Simulation summary

Hg6 S3 Se1 Te2 (P3m1) was studied in PBEsol, where its formation energy equals -0.15 eV/atom. Ir1 Mg1 Sc2 (Fm-3m) was studied in r2SCAN, where its formation energy equals -0.62 eV/atom. Ga1 Ge3 In1 Te6 (R3m) was studied in r2SCAN+SOC (remark: doubtful: it includes the strain energy of another functional's geometry), where its formation energy equals -0.15 eV/atom. Within HSE06, C1 Mo2 Zn1 (P-6m2) is found to have a formation energy of 0.08 eV/atom.